{"formula": "Ca3InS4", "sg": "I4/mmm", "xc": "r2SCAN+rVV10", "ratio of the second-greatest to the greatest of the three principal plasma energies": 1}
{"formula": "tetragonal Sc2LiO3", "sg": "I4_1/amd, no. 141", "xc": "DFT-r2SCAN", "ratio of the second-greatest to the greatest of the three principal plasma energies": 1, "mean ε2 of the transitions between bands from 800 to 2500 nm": 7.2, "mean absorption of a small sphere in water from 700 to 1350 nm [μm² per μm³]": 32.2, "mean absorption of a small sphere in water from 400 to 700 nm [μm² per μm³]": 31.9}
{"formula": "tetragonal PdTeBr", "sg": "P4_2/mmc, no. 131", "xc": "r2SCAN+rVV10", "ratio of the second-greatest to the greatest of the three principal plasma energies": 0.19}
{"formula": "rhombohedral Sn2NaAs2", "sg": "R-3m, no. 166", "xc": "r2SCAN+rVV10", "ratio of the second-greatest to the greatest of the three principal plasma energies": 1}
{"formula": "tetragonal Bi2Cs2O5", "sg": "P4/mmm, no. 123", "xc": "DFT-r2SCAN", "ratio of the second-greatest to the greatest of the three principal plasma energies": 1, "mean ε2 of the transitions between bands from 800 to 2500 nm": 0.3, "mean absorption of a small sphere in water from 700 to 1350 nm [μm² per μm³]": 24.0, "mean absorption of a small sphere in water from 400 to 700 nm [μm² per μm³]": 17.2}
{"formula": "tetragonal HgI4", "sg": "P-4m2, no. 115", "xc": "r2SCAN+rVV10", "ratio of the second-greatest to the greatest of the three principal plasma energies": 1}
{"formula": "B2 ScPt", "sg": "Pm-3m", "xc": "DFT-r2SCAN", "ratio of the second-greatest to the greatest of the three principal plasma energies": 1, "mean ε2 of the transitions between bands from 800 to 2500 nm": 5.8, "mean absorption of a small sphere in water from 700 to 1350 nm [μm² per μm³]": 5.4, "mean absorption of a small sphere in water from 400 to 700 nm [μm² per μm³]": 32.8}
{"formula": "orthorhombic AcTeSe", "sg": "Immm, no. 71", "xc": "r2SCAN+rVV10", "ratio of the second-greatest to the greatest of the three principal plasma energies": 0.23}
{"formula": "orthorhombic Hg2K", "sg": "Imma, no. 74", "xc": "DFT-r2SCAN", "ratio of the second-greatest to the greatest of the three principal plasma energies": 0.94}
{"formula": "ThTe", "sg": "P-6m2", "xc": "r2SCAN+rVV10", "ratio of the second-greatest to the greatest of the three principal plasma energies": 1}
{"formula": "WBeB", "sg": "I41md", "case": "wavelength: 633, thickness: 10", "xc": "DFT-PBEsol", "ratio of the second-greatest to the greatest of the three principal plasma energies": 0.98, "reflectance at 633 nm [%]": 64, "plasmonic quality −ε1/ε2 at 633 nm": 0.43, "lightness L*": 81, "redness a*": 1, "yellowness b*": 11}
{"formula": "rhombohedral Ta2CaNaN4", "sg": "R-3m, no. 166", "xc": "r2SCAN+rVV10", "ratio of the second-greatest to the greatest of the three principal plasma energies": 1}
{"formula": "LiSb", "sg": "P4/mmm", "xc": "DFT-r2SCAN", "ratio of the second-greatest to the greatest of the three principal plasma energies": 1}
{"formula": "tetragonal InNa5S2", "sg": "P4/nmm, no. 129", "xc": "r2SCAN+rVV10", "ratio of the second-greatest to the greatest of the three principal plasma energies": 1}
{"formula": "BaHfAs2", "sg": "P63/mmc", "xc": "r2SCAN+rVV10", "ratio of the second-greatest to the greatest of the three principal plasma energies": 0.82}
{"formula": "cubic Cu2LiSi", "sg": "Fm-3m, no. 225", "xc": "DFT-r2SCAN", "ratio of the second-greatest to the greatest of the three principal plasma energies": 1}
{"formula": "gamma-BeCu", "xc": "r2SCAN+rVV10", "ratio of the second-greatest to the greatest of the three principal plasma energies": 1}
{"formula": "tetragonal ordered Rb0.5Na0.5Bi", "sg": "P4/mmm, no. 123", "xc": "r2SCAN+rVV10", "ratio of the second-greatest to the greatest of the three principal plasma energies": 1}
{"formula": "hexagonal NbSnS2", "sg": "P6_3/mmc, no. 194", "xc": "r2SCAN+rVV10", "ratio of the second-greatest to the greatest of the three principal plasma energies": 1}
{"formula": "hexagonal Pd2ThBaP2", "sg": "P6_3/mmc, no. 194", "xc": "DFT-r2SCAN", "remark": "only rough, in a semimetal", "ratio of the second-greatest to the greatest of the three principal plasma energies": 1}
{"formula": "SrCa3Pt", "sg": "Pm-3m", "xc": "DFT-r2SCAN", "ratio of the second-greatest to the greatest of the three principal plasma energies": 1, "mean ε2 of the transitions between bands from 800 to 2500 nm": 29.4, "mean absorption of a small sphere in water from 700 to 1350 nm [μm² per μm³]": 7.2, "mean absorption of a small sphere in water from 400 to 700 nm [μm² per μm³]": 52.6}
{"formula": "tetragonal BiSn2Na3", "sg": "P4/mmm, no. 123", "xc": "r2SCAN+rVV10", "ratio of the second-greatest to the greatest of the three principal plasma energies": 1}
{"formula": "tetragonal Cu4KS3", "sg": "P4/mmm, no. 123", "xc": "r2SCAN+rVV10", "ratio of the second-greatest to the greatest of the three principal plasma energies": 1}
{"formula": "OsB", "sg": "P-6m2", "xc": "r2SCAN+rVV10", "ratio of the second-greatest to the greatest of the three principal plasma energies": 1}